rev-vdW-DF2 on r2SCAN+rVV10 geometries predicts that a single Pd atom on free-standing graphene with a divacancy, 4 rim atoms replaced by N and O in turn (remark: the same calculation in r2SCAN+rVV10 missed its lab check) has a binding energy (at its deepest site, against the free atom, positive if bound) of 1.61 eV and an energy relative to an adatom on the pristine sheet (at its deepest site) of -0.31 eV.

r2SCAN+rVV10 predicts that the reaction HfCl4 → HfCl3* + Cl* at a full inhibitor layer of trimethylamine (bound by NMe3 → C3H8N* + ½ H2; 3.4 per nm²) on bare W(110) slab (1.48 nm² periodic slab model) (remark: the inhibitors move aside, over an unknown barrier) has a Bader charge of the reacting W atom at the transition state of 0.01 e, a Bader charge of the reacting Hf atom at the transition state of 2.05 e and a Bader charge of the reacting Cl atom at the transition state of -0.70 e.

PBE0-D3(BJ)//ωB97X-D3(BJ) gives the gas-phase dissociation AlCl2(dmae) → AlCl(dmae) + Cl (dmae: 2-dimethylaminoethoxo) (remark: not checked against measurements) a bond dissociation energy at 0 K of 5.28 eV.

GGA-PBEsol predicts that hafnium at the coincidence-lattice interface of copper (111) with the nitrogen-terminated (111) face of TiN (0.66 nm² of interface per solute atom, surface cell ratio 4:3, relative rotation 30°, residual TiN strain -2.4% / -2.4%) (remark: not checked against measurements; an idealized interface, with no sites tried inside the TiN; the two sides sheared, so it depends on the coverage) has a segregation energy from a substitutional site in bulk Cu (negative if bound) (most stable site) of -2.75 eV.

harmonic transition-state theory on RPBE//rev-vdW-DF2 gives splitting of CH2C(O)CHCCHC* into co-products CCHCCHCO* and CH2* on the (111) face of rhodium a log10 of the forward rate constant in s⁻¹ (200 °C) of 3.6, a log10 of the forward rate constant in s⁻¹ (300 °C) of 5.4, a log10 of the forward rate constant in s⁻¹ (400 °C) of 6.7 and a log10 of the backward rate constant in s⁻¹ (300 °C, per site at unit coverages) of 6.1.

r2SCAN-D4//ωB97X-D3(BJ) predicts that the gas-phase addition WOF4 + SiH4 → W(SiH3)(OH)F4 (remark: not checked against measurements) has an activation enthalpy at 298 K (from separated reactants, singlet path) of 190.3 kJ/mol.

rev-vdW-DF2//r2SCAN+rVV10 gives the reaction RuCpEt(CO)2 → Ru(C5H5)(CO)2* + Et* (opening one of the surface's Si-Si bonds; RuCpEt(CO)2 = dicarbonyl(cyclopentadienyl)(ethyl)ruthenium) on dimerized Si(100)-(2×1) surface saturated with one H atom per dimer atom (1.18 nm² periodic slab model) (remark: not checked against measurements) a reaction energy (from the separated reactants to the adsorbed products) of -1.22 eV.

DD-PBE0 gives one added water molecule (whole or as two hydroxyls) in amorphous In-Zn oxide (In:Zn = 5:1) (at a site beside a void where it rests at charge 0 as two hydroxyls, with O bonded to In at 2.12 Å, In at 2.12 Å, In at 2.19 Å, and O bonded to Zn at 2.13 Å, Zn at 2.15 Å, In at 2.16 Å, Fermi level at the conduction band minimum, against water vapour) (remark: a learned potential made the glass; not checked against measurements, and a related check on crystals missed; without dispersion; one site in one model) a formation energy (charge 0) of -1.54 eV.

harmonic transition-state theory on r2SCAN+rVV10//rev-vdW-DF2 predicts that the loss of one H atom from adsorbed SiH2F to the Ru(0001) surface, leaving SiHF* and H* (remark: the same calculation in rev-vdW-DF2 missed its lab check on barriers; a bond is so stretched that an adsorbate may be little more than its pieces) has a log10 of the backward rate constant in s⁻¹ (300 °C, per site at unit coverages) of 11.6.

GGA-PBEsol gives perovskite-type SrTiO3 ((111) film, -0.5% epitaxial strain, P1 phase, pseudocubic setting a ≤ b ≤ c) (remark: the same calculation in r2SCAN+rVV10 missed its lab check; functionals disagree on whether it's polar; the cell is polar, so this may be a frozen ferroelectric's response; its symmetry isn't settled; r2SCAN+rVV10 missed a lab check of how strain shifts anatase's soft mode; omits the quantum motion that keeps real SrTiO3 non-polar) a soft-mode frequency along a of 65 cm-1, a soft-mode frequency along b of 28 cm-1, a soft-mode frequency along c of 28 cm-1, a soft-mode share of the ionic permittivity along a of 0.14, a soft-mode share of the ionic permittivity along b of 0.11 and a soft-mode share of the ionic permittivity along c of 0.35.

r2SCAN+rVV10 predicts that a free-standing (11-20) film of 6 cation layers cut from α (corundum, R-3c) Ga2O3 (indexed on a 5.0 × 5.0 × 13.4 Å cell, bare) (remark: not checked against measurements) has a mean bond length of O bound to 2 cations (at the surface) of 1.81 Å, a mean Bader charge of O bound to 2 cations (at the surface) of -1.23 e, a mean bond length of O bound to 3 cations (at the surface) of 1.97 Å, a mean Bader charge of O bound to 3 cations (at the surface) of -1.26 e, a mean bond length of O bound to 4 cations (at the surface) of 2.05 Å and a mean Bader charge of O bound to 4 cations (at the surface) of -1.30 e.

transition-state theory on r2SCAN+rVV10 gives one HCl molecule in hydrogenated a-SiCN containing 39 atom % H (Si36N22C28H54 supercell) (at the limiting aperture of a single model cell, centered 0.98 Å from the closest atom of the undeformed glass, with a nearest contact of 2.05 Å from diffusant H to network H) (remark: not checked against measurements; the glass is a bond-switching model; for the intact gas, which may also react with the glass; the gas reacts beyond the saddle; uncertain by an order of magnitude or more; a real film may be far more permeable) a log10 of the permeability in mol/(m s Pa) (that cell's, dilute gas, 200 °C) of -33.5 and a log10 of the permeability in mol/(m s Pa) (that cell's, dilute gas, 400 °C) of -27.9.

HSE gives a phosphorus–vacancy defect pair (P_C–V_C) in 4H-carborundum (most stable geometry for each charge state) (remark: its two charges lie on unlike sites or axes; not checked against measurements) a transition level above valence band (+1/-1) of 2.29 eV, a pressure coefficient of the transition level's height above the valence band (+1/-1) of 4 meV/GPa and a pressure coefficient of the transition level's depth below the conduction band (+1/-1) of -2 meV/GPa.

ωB97M-V//ωB97X-D3(BJ) predicts that gaseous Fe(NH2) (name: amidoiron) (remark: not checked against measurements; a ground state's spin is unsure) has an adiabatic electron affinity of 1.15 eV.

LAK on r2SCAN geometries gives an O atom (bonded to 1 In, 1 Ga and 2 Zn at 1.84 to 2.57 Å) in amorphous InGaZnO4 of low density (5.24 g/cm³) (defect-free, quenched sample 1) (remark: such values missed their lab check; a learned potential made the glass) a quadrupole coupling C_Q of ¹⁷O of 2.20 MHz.

r2SCAN + T-matrix and Boltzmann transport gives yttrium on the germanium site (Y_Ge) in rutile germanium oxide (q = -1, defect density 1×10²⁰ cm⁻³, without phonon-carrier scattering, orientational average) (remark: this method missed its lab check on dopants that give free carriers; the defect's scattering is probably a little low; rough, as an atom is too loosely held to be harmonic) a lattice thermal conductivity at 300 K (free paths limited by boundaries to 20 nm) of 12.7 W/(m K), a lattice thermal conductivity at 300 K (free paths limited by boundaries to 100 nm) of 21.6 W/(m K) and a lattice thermal conductivity at 300 K (free paths limited by boundaries to 1000 nm) of 32.4 W/(m K).